trigonal Sc3Pt2 (space group P-3m1) | DFT (r2SCAN) | calculated bandgap energy: 0.0 eV
CrTiCN (space group R3m), at 7.5 GPa | PET-OMat-S (machine-learned potential) | frequency of the lowest Γ-point optical mode (negative values denote imaginary frequencies): 142.8 cm-1
trigonal BaHfP2O8 (space group P-3m1) | LDA+U (remark: doubtful) | directionally averaged hole effective mass (harmonic mean): 1.924 m_e
VNi2Si2 (space group I4/mmm) | LDA (VWN) | magnetic moment: 0.1 μB per atom
cubic ZrIn6 (space group Fm-3m) | DFT (r2SCAN) (remark: doubtful: two programs disagree under PBEsol) | room-temperature resistivity: 38 μΩ cm
SnSi3 (space group Imm2), +0.8% uniaxial strain along [001] | M08-HX | calculated bandgap energy: 2.6 eV
SiSn (space group Pmna) | DFT (PBEsol) (remark: metallic, and in good metals electrons carry most of the heat; the lattice part leaves out scattering by electrons, so may be too high) | frequency of the lowest Γ-point optical mode (negative values denote imaginary frequencies): 28.38 cm-1 | average lattice thermal conductivity at 300 K: 10.84 W m⁻¹ K⁻¹ | orientation-averaged phonon thermal conductivity at 300 K for isotopically pure material: 11.46 W m⁻¹ K⁻¹
tetragonal BaZn2GeSi (space group I4mm) | hybrid DFT (HSE06) | electronic DOS in a window of about ±0.2 eV centered on the Fermi energy: 0.141 states/eV per atom | isotropic shear modulus μ (Hill approximation): 34.03 GPa | Hill-averaged Young's modulus: 85.93 GPa | C11: 116.4 GPa | C12: 31.26 GPa | C13: 37.88 GPa
BaPdGe3 (space group I4mm), -3% uniaxial strain along [110] | hybrid DFT (HSE06) | frequency of the lowest Γ-point optical mode (negative values denote imaginary frequencies): 97.35 cm-1
monoclinic Sr2Ca4TeSe5 (space group C2), [100], [010] shear strain component = +1.12% | DFT (PBEsol) | frequency of the lowest Γ-point optical mode (negative values denote imaginary frequencies): 80.50 cm-1
YMgAl (space group Imma) | DFT (PBEsol) | electron-phonon coupling constant λ: 0.395 | mean free path of electrons at 300 K: 4.870 nm
TaTiMo2P4 (space group Amm2) | DFT (PBEsol) | volume: 15 Å^3/atom
gamma′-trinickel aluminide, under uniaxial strain of -1% in the [001] direction | hybrid DFT (HSE06) | magnetic moment: 0.3 μB per atom [experimental value: unstrained Ni3Al (Pm-3m): saturation moment per atom = 0.0563 μB (magnetization measurement)]
orthorhombic Zr2Co2Ag (space group Immm) | EAM (force field) (remark: doubtful: it relaxed to a cell whose proportions differ from the given one's by over 8%) | volume: 17 Å^3/atom
tetragonal ZnSnP2 (zinc tin phosphide) (space group P-4m2), (001)-plane biaxial strain: +0.8% | DFT (r2SCAN) | calculated minimum direct energy gap: 0.892 eV [experimental value: unstrained ZnSnP2 (chalcopyrite, I-42d): band gap = 1.66 eV (at Γ)]
tetragonal Ti3Sn (space group P4/mmm) | DFT (PBEsol) | formation enthalpy: -0.3 eV/atom